Simulation summary

InPd₄Co in Cmmm by DFT-r2SCAN -> polycrystalline longitudinal sound velocity 4.564 km s⁻¹, vt (polycrystal) 2.142 km s⁻¹, elastic Debye temperature θD 290.0 K
VSe in P63/mmc, +0.8% uniaxial strain along [1-100] by DFT (LDA) (remark: not the ground state) -> mean density of states in a window of roughly ±0.2 eV centred on EF 1.085 states/eV per atom, Fermi velocity averaged over the Fermi surface 2.239 10⁵ m/s, spin polarization P close to the Fermi level 63.11 %, largest single-site spin moment (m_max) 2.756 μ_B